Calculated properties

r2SCAN+U run on EuWF6 (space group C2/m) finished: magnon velocity (minimum) = 0.48 km s⁻¹